Task: estimate the RPBE//r2SCAN+rVV10 result for the reaction HF(g) → HF(surface, split or whole) on originally pristine α-quartz SiO<sub>2</sub>(0001) siloxane surface that has adsorbed 7.0 HF per square nanometer (1.44 nm² cell) (remark: not checked against measurements; a rebuilt layer, which a real surface needn't reach).
Answer: integral reaction energy at this coverage, averaged from zero coverage -0.92 eV and ΔE<sub>r</sub> averaged over the coverage interval starting at 4.9 nm⁻² and ending at this coverage -0.43 eV

Q: What does r2SCAN+rVV10//rev-vdW-DF2 give for O<sub>2</sub>* on Ru(10-15) (remark: the same calculation in rev-vdW-DF2 missed its lab check; some starts fell apart, so it may be short-lived)?
A: The adsorption energy ΔE<sub>ads</sub> (exothermic negative) is -2.80 eV and the reaction energy of formation from gaseous H<sub>2</sub>O and gaseous H<sub>2</sub> is 2.17 eV.

Task: estimate the r2SCAN result for a nearest-neighbor N<sub>O</sub>–Al<sub>In</sub> pair in c-indium oxide (charge +1, on the In site with 6 O at 2.13 to 2.23 Å) (remark: such values missed their lab check, which had only other elements).
Answer: initial-state ΔBE(In 3d) w.r.t. perfect crystal (one atom at r = 3.0 Å from defect center, 3rd highest value of 3 site types at this r) 0.13 eV, initial-state ΔE<sub>B</sub>(In 3d) w.r.t. perfect crystal (one atom at r = 3.0 Å from defect center, 2nd highest value of 3 site types at this r) 0.23 eV, initial-state ΔE<sub>B</sub>(In 3d), defective minus perfect crystal, for a single atom 3.0 Å from the defect centre (highest signed value of 3 site types there) 0.64 eV, mean initial-state In 3d binding energy shift of 2 atoms at 3.7 Å from the defect centre, relative to the pristine crystal 0.35 eV and initial-state In 3d core-level binding energy shift relative to the pristine crystal for an atom 3.8 Å from the defect center 0.66 eV

Q: What does r2SCAN on r2SCAN+rVV10 geometries give for a C atom (in C2H5; bonded to 3 H and C, and to W of the surface) of reacted EtI (split into C2H5 (on W) and I (on W)) on bare (110)-oriented tungsten surface (coverage 0.88 per nm²) (remark: other products may be lower)?
A: The Bader atomic charge q(C) in the electronic ground state is -0.06 e, the net Bader charge of the core-ionized carbon atom, core-hole charge included is -1.12 e and the ΔN<sub>Bader</sub> of the adsorbate (core-hole state minus ground state, overestimates charge transfer) is 0.58.

Task: estimate the PBE0-D3(BJ)//ωB97X-D3(BJ) (ωB97X-V for some structures) result for the gas-phase oxidative addition Ru(PhEt) + HI → RuH(PhEt)I (PhEt: ethylbenzene) (remark: the same calculation in ωB97M-V missed its lab check on activation energies).
Answer: activation enthalpy at 298 K relative to the separated reactants on the triplet surface -69.1 kJ/mol

Q: What does r2SCAN give for an O atom (bonded to 2 In and 1 Ga; 3.00 Å from the defect) at an O vacancy (charge +2; the missing O was bonded to 3 In; nearest metals In at 1.9 Å, In at 2.2 Å, In at 2.6 Å, In at 3.5 Å and In at 3.7 Å) in amorphous In-Ga-Zn oxide (In:Ga:Zn = 10:1:1) (remark: not checked against measurements; a learned potential made the glass; the structure isn't a minimum in HSE06; includes a lasting rearrangement of the glass; without the cell's charged background, about 0.2 eV higher per unit of positive charge; with the core hole its sign may differ)?
A: The initial-state chemical shift of the O 1s binding energy from its mean in the defect-free film is -0.23 eV and the initial-state chemical shift of the O 1s XPS binding energy from the same atom's defect-free value is 0.26 eV.

Q: What does PBEsol on HSE06 geometries give for Al<sub>Si</sub> in hafnium silicate in I4<sub>1</sub>/amd, no. 141 (charge 0, spin 1/2, about Cs symmetry, nucleus: O with 1 Si at 1.63 Å and 2 Hf at 2.12 to 2.27 Å, 2.8 Å from the atom with the most spin, mean of 2 alike) (remark: a lower, rearranged state exists)?
A: The a<sub>iso</sub>(¹⁷O) is -2.13 MHz, the oxygen-17 anisotropic hyperfine constant b, defined by A∥ = a + 2b is -5.19 MHz, the ¹⁷O C<sub>Q</sub> is -2.38 MHz and the net spin within the atom's Voronoi cell is 0.031 electrons.

Q: What does HSE06 on r2SCAN geometries give for an O atom (bonded to 1 Ga and 2 Zn at 1.83 to 1.91 Å) in a-InGaZnO<sub>4</sub> (cooling rate 270 K/ps) (defect-free, quenched sample 3) (remark: such values missed their lab check; a learned potential made the glass)?
A: The ¹⁷O quadrupolar coupling constant C_Q is 5.33 MHz.